First-principles data

- MgHfF6 (magnesium hafnium fluoride) [R-3], on the lattice of MgTiF6: PBEsol calculated band gap 7.8 eV
- Ga2BAlN3As [Pm]: HSE06 (remark: doubtful: the cell and its end members may not have kept one structure) energy of mixing from Ga3AlN3As and B3AlN3As in the Pm structure -111.7 meV/atom
- Hf3TiO8 (hafnium titanium oxide) [C2/m], -1.6% biaxial strain in the (001) plane: SevenNet-0 (machine-learned potential) energy relative to the unstrained cell 5.404 meV/atom, mean in-plane stress, positive in tension -4.434 GPa
- intermetallic Ti2Sn [P63/mmc], -3% biaxial strain in the (0001) plane: HSE06 energy relative to the unstrained cell 36.51 meV/atom, mean in-plane stress, positive in tension -11.50 GPa